B2 CoFe (Pm-3m) was studied in PW91, where its density of states within about 0.2 eV of the Fermi level equals 0.742 states/eV per atom, its mean Fermi velocity equals 3.422 10⁵ m/s, its spin polarisation near the Fermi level equals -63.87 % and its largest spin moment on one atom equals 2.723 μB. Experimentally, it has an ordered moment of 2.8 μB (for Fe, ordered alloy, approximate, neutron diffraction and magnetization).